Task: estimate the r2SCAN+rVV10 result for Ba<sub>6</sub>BiSc(BO<sub>3</sub>)<sub>6</sub> (R-3, rhombohedral).
Answer: mass per unit volume 5.28 g/cm3, E<sub>hull</sub> (compound itself excluded from the hull) -7 meV/atom and cohesive energy of the solid 6.42 eV per atom

Q: What does r2SCAN+D4 give for bismuth oxyfluoride (Pnma, orthorhombic)?
A: The magnetic moment is 0.00 Bohr magnetons per atom.

Q: What does HSE06 with spin-orbit coupling where it matters, at 300 K give for Ag<sub>2</sub>MgSnS<sub>4</sub> (I-4, tetragonal)?
A: The HSE06 density-of-states hole mass m<sub>dh</sub> is 1.15 m_0.

Q: What does r2SCAN+U, at the ground state's structure give for gadolinium pyrosilicate (P2<sub>1</sub>/c, monoclinic)?
A: The estimated depth of the Ce³⁺ 5d level below the conduction band edge is 0.82 eV.

Q: What does r2SCAN give for CaHf<sub>4</sub>O<sub>9</sub> (I-4, tetragonal)?
A: The magnetic moment is 0.00 Bohr magnetons per atom.

Task: estimate the r2SCAN result for tristrontium silicate (P4/ncc, tetragonal).
Answer: magnetic moment 0.00 Bohr magnetons per atom

Task: estimate the HSE06 result for In<sub>8</sub>Ga<sub>3</sub>AlAs<sub>12</sub> (I-4, tetragonal).
Answer: theoretical SOC-corrected band gap 0.60 eV, mass per unit volume 5.37 g/cm3 and E<sub>hull</sub> (compound itself excluded from the hull) 10 meV/atom

Task: estimate the r2SCAN result for Pr<sub>2</sub>CuTaO<sub>6</sub> (P2<sub>1</sub>/c, monoclinic).
Answer: atomic volume 13.4 Å³/atom

Task: estimate the the study of doping limits (r2SCAN+rVV10, against HSE06's band edges) result for B<sub>9</sub>C<sub>2</sub>N<sub>9</sub> (Cm, monoclinic).
Answer: p-type Fermi level limit above E<sub>v</sub> -1.08 eV, upper limit of the Fermi level under n-type doping, measured down from the CBM -0.46 eV and max(n-type doping limit below CBM, p-type doping limit above VBM) -0.46 eV

Task: estimate the r2SCAN+rVV10 result for Cs<sub>2</sub>ZrSnTe<sub>4</sub> (Pbcm, orthorhombic).
Answer: bulk modulus B<sub>0</sub> 31 GPa

Task: estimate the r2SCAN result for Pt2Mo-type VNi<sub>2</sub> (Immm, orthorhombic).
Answer: mass per unit volume 8.40 g/cm3, E<sub>hull</sub> (compound itself excluded from the hull) -11 meV/atom, cohesive energy of the solid 4.86 eV per atom and density of states at the Fermi energy 0.82 per eV per atom

Task: estimate the r2SCAN result for the (0001) surface of NaNbTe2 (P63/mmc).
Answer: surface energy 0.53 J m⁻²

Task: estimate the r2SCAN result for KAgBeSiS<sub>4</sub> (I-4, tetragonal).
Answer: mass per unit volume 3.15 g/cm3 and cohesive energy of the solid 3.91 eV per atom

Task: estimate the r2SCAN+rVV10 result for Hf<sub>2</sub>TeS<sub>3</sub> (R-3m, rhombohedral).
Answer: magnetic moment 0.00 Bohr magnetons per atom

Task: estimate the r2SCAN result for Ba<sub>3</sub>BeO<sub>4</sub> (R-3c, rhombohedral).
Answer: ε<sub>∞</sub> 3.72, lowest optical phonon frequency at Γ 59 1/cm and maximum phonon frequency ω<sub>max</sub> at Γ (with NAC) 936 1/cm

Task: estimate the HSE06 result for Cd2SiSeF6 (I-42d).
Answer: theoretical bandgap 3.96 eV

Task: estimate the r2SCAN result for RbTa<sub>8</sub>C<sub>4</sub>Se<sub>8</sub> (R3m, rhombohedral).
Answer: mass per unit volume 8.14 g/cm3, E<sub>hull</sub> (compound itself excluded from the hull) -14 meV/atom, cohesive energy of the solid 6.44 eV per atom and density of states at the Fermi energy 0.24 per eV per atom

Q: What does r2SCAN give for Ti<sub>4</sub>GeN<sub>3</sub> (R-3m, rhombohedral)?
A: The mass per unit volume is 5.68 g/cm3, the cohesive energy of the solid is 6.20 eV per atom and the density of states at the Fermi energy is 0.558 per eV per atom.

Task: estimate the r2SCAN result for Ir5HgSn6 (P-3m1).
Answer: atomic volume 20.5 Å³/atom

Task: estimate the r2SCAN result for TbFeSi<sub>2</sub> (P2<sub>1</sub>/m, monoclinic).
Answer: shear modulus of elasticity 75 GPa and E 181 GPa

Q: What does r2SCAN give for HfPt<sub>5</sub>Si (P4/mmm, tetragonal)?
A: The atomic volume is 15.9 Å³/atom.

Q: What does r2SCAN+rVV10 give for pilsenite (Bi<sub>4</sub>Te<sub>3</sub>) (R-3m, rhombohedral)?
A: The elongation ratio of the Wulff shape is 1, the equilibrium crystal shape (ECS) flatness is 2.04, the fractional area of the dominant set of symmetry-equivalent faces on the Wulff polyhedron is 41 %, the weighted surface energy γ̄ (Wulff shape) is 0.36 J m⁻², the formation energy of a 5-nanometer particle is -0.091 eV per atom and the Wulff crystal sphericity is 0.84.

Task: estimate the r2SCAN result for MnFeCo2 (Fm-3m).
Answer: majority-minus-minority spin polarisation of the current 71 %, smallest principal plasma frequency 3.22 eV, intraband plasma frequency maximised over crystal directions 3.22 eV, product of bulk resistivity and electron mean free path 18.3 10⁻¹⁶ Ω m², best-axis resistivity scaling figure of merit ρ<sub>0</sub> × λ 18.3 10⁻¹⁶ Ω m² and product of bulk resistivity and mean free path along the least favourable axis 18.3 10⁻¹⁶ Ω m²

Q: What does r2SCAN+rVV10 give for arsenic monoxide (P2<sub>1</sub>/c, monoclinic)?
A: The heat of formation is -0.91 eV per atom.